Simulation summary

crystal & case & theory & remark & calculated ΔE_g on doping (host-like band edges) [eV] \\
\hline
Zn₂SnO₄ (P₄₁₂₂) with 6.25% Sb substitution for Zn (1.5×10²¹ cm⁻³) & periodic array of neutral dopants, site beside 4 O, at the undoped r2SCAN lattice, site symmetry 2, no spin-orbit coupling & TASK on r2SCAN geometries & the same calculation in HSE06 missed its lab check & 0.451 \\
Cl-doped ZnTe (F-43m, 5.6×10²⁰ cm⁻³, 3.12% of Te sites substituted) & periodic array of neutral dopants, at the undoped r2SCAN+rVV10 lattice, no spin-orbit coupling & TASK on r2SCAN geometries & the same calculation in HSE06 missed its lab check & -0.275 \\
I-substituted ZnSe (F-43m, Se-site dopant fraction 6.25%, dopant concentration 1.4×10²¹ cm⁻³) & periodic array of neutral dopants, at the undoped r2SCAN lattice, no spin-orbit coupling & HSE06 on r2SCAN geometries & this method missed its lab check & -0.052 \\
Te-substituted BP (F-43m, P-site dopant fraction 6.25%, dopant concentration 2.7×10²¹ cm⁻³) & periodic array of neutral dopants, at the undoped r2SCAN lattice, no spin-orbit coupling & r²SCAN & the same calculation in HSE06 missed its lab check & -0.085 \\
H-substituted rutile GeO₂ (P42/mnm) ([H] = 2.2×10²¹ cm⁻³, 3.12% of O sites) & periodic array of neutral dopants, at the undoped r2SCAN lattice, no spin-orbit coupling & TASK on r2SCAN geometries & the same calculation in HSE06 missed its lab check; its carriers are neither clearly free nor bound & 0.405 \\
rutile GeO2 (P42/mnm) with Ti on 2.08% of the Ge sites (7.5×10²⁰ cm⁻³) & periodic array of neutral dopants, at the undoped r2SCAN lattice, no spin-orbit coupling & r²SCAN & the same calculation in HSE06 missed its lab check & 0.095 \\
α-Ga₂O₃ (R-3c) containing 2.6×10²¹ cm⁻³ substitutional Hf on Ga sites (6.25% site fraction) & periodic array of neutral dopants, at the undoped r2SCAN lattice, no spin-orbit coupling & TASK on r2SCAN geometries & the same calculation in HSE06 missed its lab check & 0.197 \\
2H-WS2 (P63/mmc) with Te on 2.08% of the S sites (7.7×10²⁰ cm⁻³) & bulk layered crystal, periodic array of neutral dopants, at the undoped r2SCAN+rVV10 lattice, no spin-orbit coupling & TASK on r2SCAN+rVV10 geometries & the same calculation in HSE06 missed its lab check & -0.041 \\
C-doped AlSb (F-43m, 5.4×10²⁰ cm⁻³, 3.12% of Sb sites substituted) & periodic array of neutral dopants, at the undoped r2SCAN+rVV10 lattice, no spin-orbit coupling & TASK on r2SCAN geometries & the same calculation in HSE06 missed its lab check & -0.053 \\
Si3Ge (P-4m2) with B on 1.04% of the Si sites (3.8×10²⁰ cm⁻³) & ordered alloy, periodic array of neutral dopants, site beside 4 Si, at the undoped r2SCAN lattice, site symmetry -42m, no spin-orbit coupling & LAK on r2SCAN geometries & the same calculation in HSE06 missed its lab check; another form is close in energy, and other methods may prefer it & -0.030 \\
AlSb (F-43m) with Be on 3.12% of the Al sites (5.4×10²⁰ cm⁻³) & periodic array of neutral dopants, at the undoped r2SCAN+rVV10 lattice, no spin-orbit coupling & LAK on r2SCAN geometries & the same calculation in HSE06 missed its lab check & -0.022 \\
cerium-doped anatase TiO₂ (I41/amd), 6.25% Ti-site substitution, 1.8×10²¹ cm⁻³ & periodic array of neutral dopants, at the undoped r2SCAN lattice, no spin-orbit coupling & TASK on r2SCAN geometries & the same calculation in HSE06 missed its lab check; other states lie between the host-like edges & 0.062 \\
cubic SrTiO3 (Pm-3m) with W on 6.25% of the Ti sites (1.0×10²¹ cm⁻³) & periodic array of neutral dopants, at the undoped r2SCAN lattice, no spin-orbit coupling & r²SCAN & the same calculation in HSE06 missed its lab check & 0.068 \\
Cl-substituted ZnSe (F-43m, Se-site dopant fraction 6.25%, dopant concentration 1.4×10²¹ cm⁻³) & periodic array of neutral dopants, at the undoped r2SCAN lattice, no spin-orbit coupling & HSE06 on r2SCAN geometries & this method missed its lab check & -0.114 \\
S-doped SnO₂ (P42/mnm, 1.04% of O sites substituted, 5.7×10²⁰ cm⁻³) & periodic array of neutral dopants, at the undoped r2SCAN lattice, site symmetry m, no spin-orbit coupling & LAK on r2SCAN geometries & the same calculation in HSE06 missed its lab check; another form is close in energy, and other methods may prefer it; other states lie between the host-like edges & 0.109 \\
InAs (F-43m) with Mn on 3.12% of the In sites (5.6×10²⁰ cm⁻³) & periodic array of neutral dopants, at the undoped r2SCAN+rVV10 lattice, no spin-orbit coupling & r²SCAN & the same calculation in HSE06 missed its lab check & 0.038 \\